Calculated properties

Calculations on orthorhombic Zr3CoRh2 [Cmmm, no. 65] with r2SCAN meta-GGA yield an enthalpy of formation of -0.64 eV atom⁻¹.

With r2SCAN+rVV10, we obtain for triclinic C7H4N2F2 [P-1, no. 2] a per-atom electron population of the occupied F(2p) states of 5.3 and a F 2p-band center vs. VBM (occupied states) of -4.78 eV.

Calculations on Rb2ZrAs2S6 [P-3] with r2SCAN+rVV10 yield an As–S nearest-neighbor distance of 2.27 Å, a Zr–S nearest-neighbor distance of 2.58 Å and a Rb–S nearest-neighbor distance of 3.31 Å.

With r2SCAN meta-GGA, we obtain for L12 MnPd3 [Pm-3m] an enthalpy of formation of -0.36 eV atom⁻¹.

With r2SCAN+rVV10 shifted to the HSE06 gap, we obtain for Cs2NbI4F2 [I4/mmm] a RI at 589 nm (polarization ⊥ c) of 1.98 and a nc(589 nm) of 1.77.

Calculations on monoclinic Mg3Zn4Al2 [C2/m, no. 12] with r2SCAN meta-GGA yield an elastic tensor component C46 of -6.6 GPa.

With r2SCAN meta-GGA, we obtain for tetragonal Ti2Ir [I4/mmm, no. 139] a bare Drude plasma energy of 4.01 eV, a minimum unscreened plasma energy over polarizations of 3.20 eV, an absorptance averaged over the solar spectrum in the opaque limit of 41 %, a T_vis of a 10 nm film of 13 % and an average imaginary part of the interband relative permittivity (800–2500 nm) of 36.

With r2SCAN meta-GGA, we obtain for MgZrRuSn [F-43m] a mean net atomic charge of Mg from Bader analysis of 1.56 e, a mean net atomic charge of Zr from Bader analysis of 1.13 e, a mean net atomic charge of Ru from Bader analysis of -1.84 e and a mean net atomic charge of Sn from Bader analysis of -0.84 e.

With r2SCAN meta-GGA, we obtain for tetragonal Y2CoIn [P4/mmm, no. 123] a mean net atomic charge of Y from Bader analysis of 1.45 e, a mean net atomic charge of Co from Bader analysis of -1.59 e and a mean net atomic charge of In from Bader analysis of -1.31 e.

Calculations on Rb4CaPu3O8 [R-3m] with r2SCAN meta-GGA yield a site-projected magnetic moment of Pu of 4.14 μB.

Calculations on rhombohedral CaLa2BiO6 [R3, no. 146] with r2SCAN meta-GGA yield a Bi quadrupolar coupling constant CQ (absolute value) of 32.1 MHz and a highest ν_NQR(Bi) of 5.36 MHz.

With r2SCAN meta-GGA, we obtain for tetragonal ScHfZr4Si4 [P4/m, no. 83] a main component Vzz of the EFG tensor at Sc of 1.19 ×10²¹ V/m², a (Vxx − Vyy)/Vzz at the Sc site of 0.00, a Sc quadrupolar coupling constant CQ (absolute value) of 6.35 MHz, a highest ν_NQR(Sc) of 1.36 MHz, a main component Vzz of the EFG tensor at Hf of 4.84 ×10²¹ V/m² and a (Vxx − Vyy)/Vzz at the Hf site of 0.00.

Calculations on hexagonal Ti2Cr3Si [P63/mmc, no. 194] with r2SCAN meta-GGA yield an optical absorption per unit volume of a small spherical particle in water between 400 and 700 nm of 11 μm²/μm³ and an optical absorption per unit volume of a small spherical particle in water between 700 and 1350 nm of 3.4 μm²/μm³.

With r2SCAN meta-GGA, we obtain for monoclinic Sc2PtGe [P21/m, no. 11] an interband part of Im ε(ω) at a photon energy of 3 eV of 11 and an interband part of Im ε(ω) at a photon energy of 5 eV of 11.

With r2SCAN meta-GGA, we obtain for cubic ScMgRh2 [Fm-3m, no. 225] a Mg–Rh nearest-neighbor distance of 2.73 Å and a Sc–Rh nearest-neighbor distance of 2.73 Å.

Calculations on monoclinic ZnC2H6 [P21/c, no. 14] with HSE06 hybrid DFT yield a computed minimum direct band gap of 5.67 eV and a computed band-gap energy (incl. SOC) of 5.48 eV.